Calculated properties

HfSn2GeO8 [No. 35] by PBEsol => volume 11.6 Å³/atom
ordered Si0.5Ge0.25Sn0.25 [No. 156], -3% biaxial strain in the (10-10) plane by PBEsol => mean density of states in a window of roughly ±0.2 eV centred on EF 0.165 states/eV per atom, mean magnitude of the group velocity on the Fermi surface 4.516 10⁵ m/s, isotropically averaged Drude plasma energy 2.020 eV, direction-averaged ρλ 58.43 10⁻¹⁶ Ω m², total energy per atom referenced to zero strain 19.63 meV atom⁻¹, ⟨σ∥⟩ (tension positive) -4.509 GPa
NaSr2LaSe4 [P2/m] by PET-OMAD-S (machine-learned potential) => incompressibility 39 GPa
chalcopyrite Ga0.5Al0.5N by PBEsol => calculated min. direct gap 2.828 eV
ordered ZnS0.25Se0.5Te0.25 [No. 25] by PBEsol (remark: doubtful) => static relative permittivity 10.6
AgCuF6 [No. 149] by LDA => calculated bandgap energy 0.00 eV
BaAgZnAl2 [Imm2] by PBEsol => ρ 5.392 g cm⁻³, mean nearest-neighbour (NN) spacing 2.802 Å, lattice parameter along the a axis 4.563 Å, b lattice parameter 4.581 Å, c-axis lattice parameter 10.74 Å, average nearest-neighbor distance at the 16-coordinate Ba site 3.508 Å
Ga3GeSe2 [No. 71] by HSE06 => formation energy from the elements -0.21 eV/atom
PdAu3N [No. 221] by OFR2 => volume 15.5 Å³/atom
Pb3Zr2SnO9 [No. 156], on the lattice of Pb3Zr2TiO9 by r2SCAN => calculated bandgap energy 3.51 eV
CsCaP [No. 129], +1% biaxial strain in the (001) plane by PBEsol (remark: without LO-TO splitting) => highest-frequency Γ mode without LO–TO splitting 240 cm^-1
MnCo [Pmma] by optB88-vdW (remark: without LO-TO splitting) => highest-frequency Γ mode without LO–TO splitting 306 cm^-1